Simulation summary

With DFT-r2SCAN, we obtain for an In atom (bonded to 6 O; 3.87 Å from the defect) at interstitial H (charge -1; as H on metal; nearest metals Zn at 1.6 Å, Zn at 1.8 Å, Zn at 3.0 Å, Zn at 3.6 Å and Ga at 3.7 Å) in In-Ga-Zn oxide (amorphous, 3:1:2 metal atomic ratio) (remark: not checked against measurements; a learned potential made the glass; usually not the lowest form at this charge; includes a lasting rearrangement of the glass; without the cell's charged background, about 0.2 eV higher per unit of positive charge; with the core hole its sign may differ) an In 1s BE shift (initial state only) vs. mean In BE of the defect-free film of 0.02 eV and an In 1s BE shift (initial state only, same atom, defective minus pristine) of 0.31 eV. Calculations on an In atom (bonded to 5 O; to 4 O without the defect; 3.99 Å from the defect) at an O vacancy with one H 2.6 Å away (charge -1; as H on metal; the missing O was bonded to 2 In and 2 Zn; the metals nearest to the vacant site are Zn at 1.6 Å, In at 1.9 Å, In at 2.1 Å, Zn at 2.5 Å and Zn at 3.5 Å) in In-Ga-Zn oxide (amorphous, 2:1:1 metal atomic ratio) with DFT-r2SCAN (remark: not checked against measurements; a learned potential made the glass; metals trap two of the electrons, and in HSE06 such forms are almost never as stable as charge +1; without the cell's charged background, about 0.2 eV higher per unit of positive charge; with the core hole its sign may differ) yield an In 1s BE shift (initial state only) vs. mean In BE of the defect-free film of 0.27 eV and an In 1s BE shift (initial state only, same atom, defective minus pristine) of -0.46 eV. Calculations on an In atom (bonded to 5 O; 3.69 Å from the defect) at an O vacancy with one H 3.9 Å away (charge -1; as H on metal; the missing O was bonded to 2 In and 1 Zn; the metals nearest to the vacant site are Ga at 1.1 Å, Zn at 1.8 Å, Zn at 2.0 Å, In at 3.3 Å and Zn at 3.4 Å) in amorphous In-Ga-Zn oxide (In:Ga:Zn = 3:1:1) with DFT-r2SCAN (remark: not checked against measurements; a learned potential made the glass; it may ionize in a larger cell; metals trap two of the electrons, and in HSE06 such forms are almost never as stable as charge +1; without the cell's charged background, about 0.2 eV higher per unit of positive charge; with the core hole its sign may differ) yield an In 1s BE shift (initial state only) vs. mean In BE of the defect-free film of 0.04 eV and an In 1s BE shift (initial state only, same atom, defective minus pristine) of -0.10 eV. Calculations on an In atom (bonded to 4 O and 1 H; to 5 O without the defect; 2.09 Å from the defect) at an O vacancy holding one H (charge +1; as H on metal; the missing O was bonded to 3 In and 1 Zn; nearest metals In at 2.0 Å, In at 2.3 Å, Zn at 2.6 Å, In at 2.7 Å and In at 3.6 Å) in amorphous indium-zinc oxide (1:3 In:Zn) with DFT-r2SCAN (remark: not checked against measurements; a learned potential made the glass; without the cell's charged background, about 0.2 eV higher per unit of positive charge; with the core hole its sign may differ) yield an In 1s BE shift (initial state only) vs. mean In BE of the defect-free film of 0.70 eV and an In 1s BE shift (initial state only, same atom, defective minus pristine) of 0.63 eV.